DFT results

- WMn (space group Cmmm): GGA-PBEsol density of states within about 0.2 eV of the Fermi level 0.877 states/eV per atom, mean Fermi velocity 4.474 10⁵ m/s, spin polarisation near the Fermi level 38.40 %, largest spin moment on one atom 1.442 μB
- TiTaSiGe (space group Pmmm), (001) in-plane biaxial strain of -4.5%: AM05 (remark: doubtful: the average over energy may be far from the value at the Fermi level itself, and can even change the other way) density of states within about 0.2 eV of the Fermi level 0.528 states/eV per atom
- Sn3SeTe2 (space group P-3m1), (0001) in-plane biaxial strain of -2.25%: WC volume 28.8 Å³/atom
- Hg2Zn5S6Te (space group R3m), (0001) in-plane biaxial strain of -1%: GGA-PBEsol strain normal to the (0001) plane 0.797 %
- ThHf2O6 (space group C2/m): r²SCAN lowest optical phonon at the zone centre (negative if imaginary) 96.62 cm⁻¹, mean electronic relative permittivity 4.008, long-wavelength refractive index (mean over directions) 2.002
- B3 ZnO: SevenNet-l3i5 (machine-learned potential) bulk modulus 136 GPa [lab value: ZnO (zincite, P63mc): bulk modulus = 139.4 GPa (polycrystal, 298 K, adiabatic, 99% dense, ultrasonic interferometry)]
- YGaN2 (space group P-3m1): GGA-PBEsol lowest optical phonon at the zone centre (negative if imaginary) -223.3 cm⁻¹
- Cd2Nb2O7 (space group Fd-3m): GGA-PBEsol formation energy -2.19 eV/atom
- K2Hg3Te4 (space group P-43m), pressurized to 1 GPa: HSE06@PBE theoretical band gap 0.68 eV
- C15 NbCo2 (space group Fd-3m), -2% biaxial strain in the (001) plane: GGA-PBEsol density of states within about 0.2 eV of the Fermi level 1.607 states/eV per atom
- NaLuVO4 (space group I4mm): GGA-PBE density of states within about 0.2 eV of the Fermi level 0.518 states/eV per atom, spin polarisation near the Fermi level 88.16 %, largest spin moment on one atom 0.752 μB
- GeSiO4 (space group Cmmm), +2% biaxial strain in the (100) plane: GGA-PBEsol energy relative to the unstrained cell 13.40 meV/atom, mean in-plane stress, positive in tension 12.46 GPa